Computed values

YSc2AlN4 (Cccm, No. 66) | DFT (PBEsol) | hole effective mass mh* harmonically averaged over directions: 0.321 m_e | ΔE vs. I4/mmm order: 23.01 meV/atom
Y2CdSe4 (P3m1, No. 156), at 0.5 GPa | revTPSS | hole effective mass mh* harmonically averaged over directions: 1.814 m_e
LiBO2 (P2_1/c, No. 14) | GLLB-SC | hole effective mass mh* harmonically averaged over directions: 2.269 m_e
KLaSn2O6 (P4/mmm) | DFT (r2SCAN) (remark: doubtful) | hole effective mass mh* harmonically averaged over directions: 2.095 m_e